Computed values

Calculations on NaZnP (P-6m2) with PET-OMAD-S (machine-learned potential) yield a mean atomic volume of 20.3 Å³ per atom. With PBEsol, we obtain for TaWMoRu (F$\bar{4}$3m, #216) a c$_{44}$ of 118.6 GPa, a Poisson's ratio (Voigt–Reuss–Hill average) of 0.316, a longitudinal wave velocity of the polycrystalline aggregate of 5.467 km/s, an aggregate shear-wave velocity V$_S$ of 2.836 km/s and an elastic-constant Debye temperature T$_D$ of 379.5 K. With HSE06, we obtain for LaRhAs (I4$_1$md, #109) (-2.25% biaxial strain in the (001) plane) an electronic density of states near the Fermi level (within about 0.2 eV) of 0.344 states/eV per atom, a strain energy per atom of 7.940 meV per atom and an average in-plane stress (tensile positive) of -2.766 GPa. With r²SCAN, we obtain for Mg$_2$LaPd$_2$ (I4/mmm, #139) a product of resistivity and electron mean free path along the c direction of 13.68 10⁻¹⁶ Ω m². With PET-OMat-S (machine-learned potential), we obtain for SrCuNiP2 (I-4m2) a formation enthalpy of -0.67 eV/atom. Calculations on In$_2$AlN$_3$ (P$\bar{3}$m1, #164) (at 6 GPa) with r²SCAN yield a computed band gap of 1.88 eV. Calculations on Mg$_6$Pd$_2$Zn (P$\bar{3}$m1, #164) with HSE06 yield a computed band gap of 0.00 eV. Calculations on NaMgP (P$\bar{6}$m2, #187) with AM05 yield a computed band gap of 0.30 eV. With BLYP, we obtain for PbTi$_2$SnO$_6$ (Amm2, #38) a mean atomic volume of 15.1 Å³ per atom. Calculations on tin carbide (SnC) (P3m1, #156) with r²SCAN yield a mean atomic volume of 16.1 Å³ per atom. Calculations on AgMnInS3 (P1) (-1% biaxial strain in the (001) plane) with PBEsol yield a mean atomic volume of 22.2 Å³ per atom. With vdW-DF-cx, we obtain for CdZn4Se5 (R3m) a mean atomic volume of 23.8 Å³ per atom. With r2SCAN+rVV10, we obtain for rhombohedral lanthanum ferrite (-2.4% biaxial strain in the (0001) plane) a computed band gap of 0.00 eV. Calculations on LaBiV$_2$O$_8$ (I$\bar{4}$m2, #119) with PBEsol+U yield a mean atomic volume of 14.8 Å³ per atom. Calculations on HfZr$_3$N$_4$ (Pmmm, #47) with PBEsol yield a room-temperature resistivity of 12.4 μΩ cm. Calculations on MgCdPd3Si (R3m) (+0.8% uniaxial strain along [1-100]) with HSE06 yield a computed band gap of 0.00 eV.